First-principles data

crystal	symmetry	system	functional	figure of merit zT at 900 K and optimal hole doping, with κ$_l$ scaled from its 300 K value
Y2Bi2O7	P21	-	derived from AMSET without the carriers' screening of phonons (r2SCAN's bands fitted to HSE06's, with spin-orbit coupling), and from the phonons' Boltzmann equation (r2SCAN)	0.020
ZrIBr	R3m	temperature: 300	derived from AMSET without the carriers' screening of phonons (r2SCAN's bands fitted to HSE06's, with spin-orbit coupling), and from the phonons' Boltzmann equation (r2SCAN+rVV10)	1.04
Pt$_3$SeS$_2$	P4$_2$/mmc	temperature: 300	derived from AMSET without the carriers' screening of phonons (r2SCAN's bands fitted to HSE06's, with spin-orbit coupling), and from the phonons' Boltzmann equation (r2SCAN)	0.42